Calculated properties

formula; symmetry; functional; remark; average DOS within approximately ±0.2 eV of the Fermi level [states/eV per atom]
GaAuSrN; #129; SCAN; doubtful; 0.268